Within r2SCAN meta-GGA, strontium orthostannate in P42/ncm, No. 138 is found to have a formation energy from the elements of -2.6 eV atom⁻¹.